Computed values

PBEsol predicts that the (110) surface of CoNiCu in I4mm (7.1 Å film) has a magnetic moment of 0.79 μB per atom.
PBE predicts that the orthorhombic TaTiO4 (010) surface in Cmmm (3.4 Å thin film) has a magnetic moment of 0.17 μB per atom.
PBE predicts that tetragonal Fe2B in I4/mcm has a magnetic moment of 1.16 μB per atom. In experiments on it, the saturation moment per atom is 1.27 μB (0 K, absolute saturation).
revPBE gives the (001) surface of VO2(B) in C2/m (6.2 Å film) a magnetic moment of 0.33 μB per atom.
PBE predicts that the (110) surface of MgTiCu2 in P4/mmm (8.8 Å film) (remark: doubtful) has a magnetic moment of 0.08 μB per atom.
r²SCAN gives the monoclinic ordered FeGe0.5Si0.5 (100) surface in P2_1 (13.7 Å thin film) a magnetic moment of 0.87 μB per atom.
PBE gives a slab model of the (100) surface of MnAlGe (approximately 10 Å thick, with Cr on the outermost Mn sites) a magnetic moment of 0.74 μB per atom.
PBE predicts that tetragonal CoRu in P4/mmm (remark: doubtful) has a magnetic moment of 0.22 μB per atom.
AM05 predicts that gamma′-Fe4C has a magnetic moment of 1.63 μB per atom.
PBEsol gives the orthorhombic CrB (001) surface (14.5 Å thin film) a magnetic moment of 0.13 μB per atom.
LDA gives a sheet of 2H-VS2 in P63/mmc (1 layer) a magnetic moment of 0.24 μB per atom.
rev-vdW-DF2 predicts that a sheet of NiO8Cl2 in R-3 (1 layer) has a magnetic moment of 0.18 μB per atom.
PBEsol predicts that the orthorhombic VGeSn (010) surface in Fdd2 (9.0 Å thin film) has a magnetic moment of 0.26 μB per atom.
PBEsol predicts that the MnP-type CrP (100) surface in Pnma (8.0 Å thin film) (remark: doubtful) has a magnetic moment of 0.00 μB per atom.
PBE gives the NiAs-type CrTe (11-20) surface (8.2 Å thin film) a magnetic moment of 1.99 μB per atom.
WC predicts that the (010) surface of MnCoP in Pnma (6.9 Å film) has a magnetic moment of 1.01 μB per atom.